First-principles data

## the gas-phase reaction TaF4(NiPr2) → TaF4(NHiPr) + propene
ωB97M(2)//PBE0-D3(BJ) results
remark: not checked against measurements
one-step enthalpic barrier at 298 K: 245.7 kJ/mol

## gas-phase abstraction Ni(tmeda)Cl2 + H → Ni(tmeda)Cl + HCl, tmeda: tetramethylethylenediamine
PBE0-D3(BJ)//ωB97X-D3(BJ) results
remark: the same calculation in ωB97M-V missed its lab check on activation energies; the saddle lies below the separated products
doublet TS enthalpy relative to isolated reactants (T = 298 K): -75.4 kJ/mol

## gas-phase reaction Ta(vinyl)F4 → TaHF4 + C2H2
r2SCAN-D4//PBE0-D3(BJ) results
remark: not checked against measurements; the saddle lies below the separated products
one-step enthalpic barrier at 298 K: 203.8 kJ/mol

## the gas-phase reaction Hf(CH3)2Cp2 + Si(NH2)4 → Hf(CH3)(NH2)Cp2 + Si(CH3)(NH2)3, second reactant: a molecular model of an amino group; surface modeled: silicon nitride
PW6B95-D3(BJ)//ωB97X-D3(BJ) results
remark: not checked against measurements; another of the model's groups binds in the highest saddle, which may lie too low
298 K activation enthalpy for the singlet channel measured from the separated-reactant asymptote: 64.0 kJ/mol

## gas-phase reaction Ru(EtCp)(dmpd) + NH3 → Ru(dmpd)(NH2) + EtCpH, dmpd: 2,4-dimethylpentadienyl
CCSD(T)//PBE0-D3(BJ) results
remark: not checked against measurements; the saddle lies below the separated products; the barrier from the reactants' complex may be much higher
ΔH^‡ at 298 K for one step, referenced to isolated reactants: 189.2 kJ/mol

## the gas-phase protolysis MoF6 + HN(CH3)2 → Mo(N(CH3)2)F5 + HF
CCSD(T)//ωB97X-D3(BJ) results
remark: the same calculation in ωB97M-V missed its lab check on activation energies; its basis overbinds saddles with such heavy atoms, so the barrier is probably too low
298 K activation enthalpy for the singlet channel measured from the separated-reactant asymptote: 34.5 kJ/mol

## oxidative addition reaction Co(CO)$_{3}$ + Si$_{2}$H$_{6}$ → Co(SiH$_{3}$)$_{2}$(CO)$_{3}$ in the gas phase
PW6B95-D3(BJ)//ωB97X-D3(BJ) results
remark: the same calculation in ωB97M-V missed its lab check on activation energies
doublet TS enthalpy relative to isolated reactants (T = 298 K): -25.1 kJ/mol

## gas-phase reaction Al(CH3)3 + SiF(OH)(OSiH3)2 → Al(OSiF(OSiH3)2)(CH3)2 + CH4, second reactant: a molecular model of a silanol beside a fluoride; surface modeled: silica
r2SCAN-D4//ωB97X-D3(BJ) results
remark: not checked against measurements
298 K activation enthalpy for the singlet channel measured from the separated-reactant asymptote: -43.3 kJ/mol

## gas-phase reaction SnBr4 + H2S → SnBr3(SH) + HBr
PBE0-D3(BJ) results
remark: not checked against measurements; the barrier from the reactants' complex may be much higher
ΔH^‡ at 298 K for one step, referenced to isolated reactants: 65.1 kJ/mol
ΔS‡ (298 K, 1 bar), one step, relative to separated reactants: -136 J/(mol K)

## gas-phase reaction Si(CH3)3(N(CH3)2) + cyclo[NHSiH2NHSiH2] → Si(CH3)3(NHSiH2NHSiH2N(CH3)2), second reactant: a molecular model of a silazane ring of two Si; surface modeled: silicon nitride
PW6B95-D3(BJ)//ωB97X-D3(BJ) results
remark: not checked against measurements; a structure keeps a stray imaginary mode
298 K activation enthalpy for the singlet channel measured from the separated-reactant asymptote: 40.0 kJ/mol

## the gas-phase protolysis MoH2Cp2 + HCl → MoH2CpCl + CpH
PBE0-D3(BJ)//ωB97X-D3(BJ) results
remark: the same calculation in ωB97M-V missed its lab check on activation energies; the saddle lies below the separated products
298 K activation enthalpy for the singlet channel measured from the separated-reactant asymptote: 105.9 kJ/mol

## gas-phase addition reaction of WO2Cl2 with H2O giving WO(OH)2Cl2
CCSD(T)//ωB97X-D3(BJ) results
remark: not checked against measurements; its basis overbinds saddles with such heavy atoms, so the barrier is probably too low
298 K activation enthalpy for the singlet channel measured from the separated-reactant asymptote: 55.7 kJ/mol

## gas-phase reaction Si(CH3)3(NHSi(CH3)3) + SiH3OH → Si(CH3)3(OSiH3) + Si(CH3)3(NH2), second reactant: a molecular model of a lone silanol, in its smallest model; surface modeled: silica
PW6B95-D3(BJ)//ωB97X-D3(BJ) results
remark: not checked against measurements
298 K activation enthalpy for the singlet channel measured from the separated-reactant asymptote: 74.0 kJ/mol

## gas-phase reaction SiCl3(NHEt) → SiCl3(NH2) + C2H4
ωB97M-V//PBE0-D3(BJ) results
remark: not checked against measurements
one-step enthalpic barrier at 298 K: 308.5 kJ/mol
one-step free-energy barrier, ΔG‡, at T = 298 K and p = 1 bar: 309 kJ/mol
one-step free-energy barrier, ΔG‡, at T = 500 K and p = 1 bar: 309 kJ/mol
one-step free-energy barrier, ΔG‡, at T = 700 K and p = 1 bar: 308 kJ/mol

## gas-phase reaction Se(NiPr2)2 → SeH(NiPr2) + iPrN=CMe2
ωB97M-V//PBE0-D3(BJ) results
remark: not checked against measurements; unsure, as CCSD(T) disagrees
one-step enthalpic barrier at 298 K: 186.7 kJ/mol
one-step free-energy barrier, ΔG‡, at T = 298 K and p = 1 bar: 187 kJ/mol
one-step free-energy barrier, ΔG‡, at T = 500 K and p = 1 bar: 188 kJ/mol
one-step free-energy barrier, ΔG‡, at T = 700 K and p = 1 bar: 188 kJ/mol

## gas-phase reaction AsF3 + H2O → AsF2(OH) + HF
ωB97M-V//PBE0-D3(BJ) results
remark: not checked against measurements; the barrier from the reactants' complex may be much higher
ΔH^‡ at 298 K for one step, referenced to isolated reactants: 71.3 kJ/mol
one-step Gibbs activation energy at 298 K and 1 bar with respect to the free reactants: 114 kJ/mol
one-step Gibbs activation energy at 500 K and 1 bar with respect to the free reactants: 144 kJ/mol
one-step Gibbs activation energy at 700 K and 1 bar with respect to the free reactants: 173 kJ/mol

## the gas-phase reaction Si(nPr)(OMe)3 + NH3 → Si(NH2)(OMe)3 + C3H8
PBE0-D3(BJ) results
remark: not checked against measurements; the barrier from the reactants' complex may be much higher
ΔH^‡ at 298 K for one step, referenced to isolated reactants: 194.0 kJ/mol
ΔS‡ (298 K, 1 bar), one step, relative to separated reactants: -191 J/(mol K)

## the gas-phase reaction SiH3(NCO) → SiH2 + HNCO
ωB97M-V//PBE0-D3(BJ) results
remark: not checked against measurements
one-step enthalpic barrier at 298 K: 329.1 kJ/mol
one-step free-energy barrier, ΔG‡, at T = 298 K and p = 1 bar: 328 kJ/mol
one-step free-energy barrier, ΔG‡, at T = 500 K and p = 1 bar: 327 kJ/mol
one-step free-energy barrier, ΔG‡, at T = 700 K and p = 1 bar: 325 kJ/mol

## the gas-phase ligand exchange MoO2Br2 + Zn(C2H5)2 → MoO2(C2H5)Br + Zn(C2H5)Br
PW6B95-D3(BJ)//ωB97X-D3(BJ) results
remark: not checked against measurements
298 K activation enthalpy for the singlet channel measured from the separated-reactant asymptote: -5.1 kJ/mol

## the gas-phase ligand exchange Sn(CH3)4 + AlH3 → SnH(CH3)3 + AlH2(CH3)
r2SCAN-D4//ωB97X-D3(BJ) results
remark: not checked against measurements
298 K activation enthalpy for the singlet channel measured from the separated-reactant asymptote: 2.8 kJ/mol

## gas-phase reaction Co(acac)2 + HF → CoF(acac) + Hacac, acac: acetylacetonato
r2SCAN-D4//PBE0-D3(BJ) results
remark: not checked against measurements; the saddle lies below the separated products; the barrier from the reactants' complex may be much higher
ΔH^‡ at 298 K for one step, referenced to isolated reactants: -1.1 kJ/mol

## gas-phase reaction Al(CH3CH(CH2)CH3)2Cl → AlH(CH3CH(CH2)CH3)Cl + CH3C(CH2)CH3
rev-vdW-DF2//PBE0-D3(BJ) results
remark: the same calculation in ωB97M-V missed its lab check on main-group barriers; the saddle lies below the separated products
enthalpy barrier at 298 K for one step: 90.7 kJ/mol

## the gas-phase reaction ZnMe(NiPr2) → ZnMe(NHiPr) + propene
CCSD(T)//PBE0-D3(BJ) results
remark: not checked against measurements
one-step enthalpic barrier at 298 K: 256.5 kJ/mol

## gas-phase reaction Mo(MeCp)(CO)2(NO) + H2 → MoH(CO)2(NO) + MeCpH
CCSD(T)//PBE0-D3(BJ) results
remark: not checked against measurements; the saddle lies below the separated products; oxidative addition wasn't searched
ΔH^‡ at 298 K for one step, referenced to isolated reactants: 245.5 kJ/mol

## gas-phase reaction Mo(acac)3 → Mo(acac)2(CH3) + CH3C(O)CHCO, acac: acetylacetonate
RPBE//PBE0-D3(BJ) results
remark: the same calculation in ωB97M-V missed its lab check on main-group barriers; a bond opens before this saddle, over an unknown barrier
enthalpy barrier at 298 K for one step: 237.0 kJ/mol

## metathesis reaction SiCl(CH3)3 + AlCl3 → SiCl2(CH3)2 + Al(CH3)Cl2 in the gas phase
ωB97M-V//ωB97X-D3(BJ) results
remark: not checked against measurements
298 K activation enthalpy for the singlet channel measured from the separated-reactant asymptote: 124.6 kJ/mol

## gas-phase reaction BiCl3 + H2O → BiCl2(OH) + HCl
CCSD(T)//PBE0-D3(BJ) results
remark: not checked against measurements; the saddle lies below the separated products; the barrier from the reactants' complex may be much higher
ΔH^‡ at 298 K for one step, referenced to isolated reactants: 38.8 kJ/mol

## formation of Ti(N(CH$_{3}$)$_{2}$)Br$_{3}$ and SiH$_{3}$Br from TiBr$_{4}$ and SiH$_{3}$N(CH$_{3}$)$_{2}$ by gas-phase ligand exchange
PBE0-D3(BJ)//ωB97X-D3(BJ) results
remark: not checked against measurements
298 K activation enthalpy for the singlet channel measured from the separated-reactant asymptote: 33.8 kJ/mol

## gas-phase reaction Al(CH3CH(CH3)O)Cl2 → Al(CH3)Cl2 + CH3CHO
PBE0-D3(BJ) results
remark: the same calculation in ωB97M-V missed its lab check on main-group barriers; the saddle lies below the separated products
enthalpy barrier at 298 K for one step: 135.3 kJ/mol
ΔS‡ at 298 K and 1 bar for one step: 2 J/(mol K)

## the gas-phase reaction WF4 + H2 → WHF3 + HF
r2SCAN-D4//PBE0-D3(BJ) results
remark: not checked against measurements; the saddle lies below the separated products; the products need a change of spin; oxidative addition wasn't searched
ΔH^‡ at 298 K for one step, referenced to isolated reactants: 118.6 kJ/mol

## gas-phase reaction SiCl3OCH(CH2N(CH3)2)(CH3) → CH3N(CH3)CH2CHCH2 + SiCl3OH
CCSD(T)//PBE0-D3(BJ) results
remark: the same calculation in ωB97M-V missed its lab check on main-group barriers
enthalpy barrier at 298 K for one step: 238.1 kJ/mol

## the gas-phase reaction Mo(NtBu)2(NMe2)2 + NH3 → Mo(NtBu)2(NH2)(NMe2) + HNMe2
r2SCAN-D4//PBE0-D3(BJ) results
remark: not checked against measurements; the barrier from the reactants' complex may be much higher
ΔH^‡ at 298 K for one step, referenced to isolated reactants: 37.8 kJ/mol